Simulation summary

ordered HfSe₁.₇₅S₀.₂₅ [Pm] / r2SCAN+D3(BJ) / mass per unit volume: 7.131 g/cm³ / mean NN distance: 2.635 Å / unit-cell parameter a: 6.467 Å / b-axis length: 3.742 Å / unit cell dimension c: 12.68 Å / cell angle beta (conventional cell): 99.83 degrees
Ta2W2VC5 [I4/mmm], neutral W vacancy, 50-atom cell / r2SCAN+D3(BJ)-ATM / average DOS within approximately ±0.4 eV of the Fermi level: 0.383 states/eV per atom / spin polarisation near the Fermi level: 3.50 % / M_tot per cell: 1.34 Bohr magnetons / largest local magnetic moment (spin contribution): 1.058 Bohr magnetons
Sc2PAs [P63/mmc], (11-20) surface, 7.5 Å film / HSE06 (remark: doubtful: this k-mesh is coarse for a metal) / IP: 4.50 eV
Ni₂AuCuSn₄ [P3̄m1], Zn at the Sn position (Zn_Sn) (next to 3 Cu and 3 Ni), 1 in 16 / r2SCAN / unit-cell parameter a: 4.064 Å / unit cell dimension c: 10.32 Å / mean dopant–neighbour distance over the 6 closest atoms: 2.632 Å / ΔV_atom/V_atom: -0.966 %
MnPd11 [Immm], Ag substituting for Pd (site 2 of 5), 1 in 33 / PBEsol (remark: not the ground state) / average DOS within approximately ±0.4 eV of the Fermi level: 1.393 states/eV per atom / spin polarisation near the Fermi level: 8.62 % / M_tot per cell: 15.12 Bohr magnetons / largest local magnetic moment (spin contribution): 3.908 Bohr magnetons
CoPTe [Pca21], (100) surface, 5.8 Å film / SevenNet-0 (machine-learned potential) / specific surface energy: 0.48 J m-2
V₈Rh [I4/mmm], Fe at the vanadium position (Fe_V) (next to 8 V), 1 in 24 / r2SCAN+rVV10 / ΔE_sub: -0.08 eV
ordered Mg₀.₂₅Zn₀.₇₅S₀.₅Te₀.₅ [P3m1], Al at the Mg position (Al_Mg) (next to 3 S and 1 Te), 1 in 6 / r2SCAN (remark: doubtful) / M_tot per cell: 0.325 Bohr magnetons / largest local magnetic moment (spin contribution): 0.048 Bohr magnetons
Co₂Pt₃Ni [P4/mmm] / LDA / average DOS within approximately ±0.4 eV of the Fermi level: 1.341 states/eV per atom / spin polarisation near the Fermi level: -35.27 % / largest local magnetic moment (spin contribution): 1.798 Bohr magnetons
In₂S₃ [Pbam], nanosheet, 2 layers / r2SCAN+D3(BJ)-ATM / calculated minimum direct band gap: 2.052 eV; vs expt.: bulk In2S3 (β, I41/amd): smallest direct gap 2.0 eV (300 K, optical)
Rh₂InP [Pmmn], (100) face, 5.3 Å film / LDA / work function Φ: 4.80 eV
La₂ScAg [P4mm], (110) face, 5.0 Å film / r2SCAN / average DOS within approximately ±0.2 eV of the Fermi level: 1.202 states/eV per atom